* bixbyite In$_2$O$_3$ (Ia-3, cubic), Ag$_{In}$ defect, charge +1, spin 1/2, on the In site with 6 O at a mean 2.18 Å, about Ci symmetry, nucleus: In with 6 O at 2.13 to 2.28 Å, 3.37 Å from the atom with the most spin, mean of 2 alike: DD-PBE0 on HSE06 geometries (remark: the isotropic part lacks core polarization) Fermi contact hyperfine parameter a of ¹¹⁵In -58.0 MHz, axial hyperfine parameter b for indium-115 (with A∥ = a + 2b) -0.72 MHz